Calculated properties

We ran r²SCAN on ZrFe4Al (#216) and found that its elastic constant C12 is 82.1 GPa. When Zr2Fe7 (C2/m) is calculated with r²SCAN, the elastic constant C35 is -7.4 GPa. We ran r²SCAN on Fe3Ge2 (#187) and found that its elastic constant C44 is 32.0 GPa. When V5Mn6Ga (#71) is calculated with r²SCAN, the elastic constant C13 is 0.4 GPa. We ran r²SCAN on TiMoCrMn (#216) and found that its elastic constant C44 is 43.4 GPa. When NiMn2O6 (#162) is calculated with r2SCAN+U, the elastic constant C44 is 58.6 GPa and the elastic constant C15 is -2.3 GPa. When LaFe4Si4 (#87) is calculated with r²SCAN, the elastic constant C13 is 48.0 GPa. We ran r2SCAN+U on CaMn5O7 (P21/m) and found that its elastic constant C46 is -2.1 GPa. When Y2NiP (Amm2) is calculated with r²SCAN, the elastic constant C44 is 54.9 GPa, the elastic constant C55 is 64.7 GPa and the elastic constant C66 is 71.2 GPa. We ran r²SCAN on La2CoSn2 (#12) and found that its elastic constant C46 is 1.3 GPa. We ran r²SCAN on CaLa2Pt4Ge3 (#115) and found that its elastic constant C44 is 8.1 GPa. We ran r²SCAN on HfFeNi4 (#216) and found that its elastic constant C44 is 67.3 GPa. When Sr2MgPd4Sn3 (#115) is calculated with r²SCAN, the elastic constant C44 is 6.9 GPa. When Sr2Rh3PdSn4 (#115) is calculated with r²SCAN, the elastic constant C44 is 15.7 GPa. We ran r²SCAN on Zr4Cu3Au (#25) (remark: elastically unstable) and found that its elastic constant C55 is -10.3 GPa. We ran r²SCAN on BaIn4 (P-1) and found that its elastic constant C35 is 0.3 GPa.